Calculated properties

With DFT-r2SCAN, we obtain for NaTa₃N₅ (Cmcm) a mean Bader effective charge QB of Na of 0.85 e, a mean Bader effective charge QB of Ta of 2.53 e and a mean Bader effective charge QB of N of -1.69 e.

Calculations on CsEuW₂O₈ (C2/c) with DFT-r2SCAN yield a mean Bader effective charge QB of Cs of 0.88 e, a mean Bader effective charge QB of Eu of 2.21 e, a mean Bader effective charge QB of W of 3.07 e and a mean Bader effective charge QB of O of -1.15 e.

Calculations on RhPdZnSn (I-4m2) with DFT-r2SCAN yield a mean Bader effective charge QB of Rh of -0.65 e, a mean Bader effective charge QB of Pd of -0.52 e, a mean Bader effective charge QB of Zn of 0.48 e and a mean Bader effective charge QB of Sn of 0.69 e.

With r2SCAN+U, we obtain for K₂UBrCl₆ (P1) a mean Bader effective charge QB of K of 0.88 e, a mean Bader effective charge QB of U of 2.53 e, a mean Bader effective charge QB of Br of -0.81 e and a mean Bader effective charge QB of Cl of -0.58 e.

With DFT-r2SCAN, we obtain for Li3Pa2PuSe6 (C2/m) a mean Bader effective charge QB of Li of 0.91 e, a mean Bader effective charge QB of Pa of 1.90 e, a mean Bader effective charge QB of Pu of 1.51 e and a mean Bader effective charge QB of Se of -1.34 e.

Calculations on SrRhPd₂B (P4/mmm) with DFT-r2SCAN yield a mean Bader effective charge QB of Sr of 1.32 e, a mean Bader effective charge QB of Rh of -0.48 e, a mean Bader effective charge QB of Pd of -0.39 e and a mean Bader effective charge QB of B of -0.06 e.

Calculations on Cu₂Si (I4₁/amd) with DFT-r2SCAN yield a mean Bader effective charge QB of Cu of 0.01 e and a mean Bader effective charge QB of Si of -0.03 e.

Calculations on BaMg10Zn2 (Fmmm) with DFT-r2SCAN yield a mean Bader effective charge QB of Ba of 0.98 e and a mean Bader effective charge QB of Zn of -2.38 e.

Calculations on CaYAg₂Ga₄ (Amm2) with DFT-r2SCAN yield a mean Bader effective charge QB of Ca of 1.37 e, a mean Bader effective charge QB of Y of 1.65 e, a mean Bader effective charge QB of Ag of -0.75 e and a mean Bader effective charge QB of Ga of -0.38 e.

With DFT-r2SCAN, we obtain for Ni2ZrIn (Pmma) a mean Bader effective charge QB of Ni of -0.58 e, a mean Bader effective charge QB of Zr of 1.50 e and a mean Bader effective charge QB of In of -0.34 e.

Calculations on CaAg₃Au (I4mm) with DFT-r2SCAN yield a mean Bader effective charge QB of Ca of 1.46 e, a mean Bader effective charge QB of Ag of -0.18 e and a mean Bader effective charge QB of Au of -0.92 e.

Calculations on Sc8IrGa2 (C2/m) with DFT-r2SCAN yield a mean Bader effective charge QB of Sc of 1.19 e, a mean Bader effective charge QB of Ir of -3.98 e and a mean Bader effective charge QB of Ga of -2.78 e.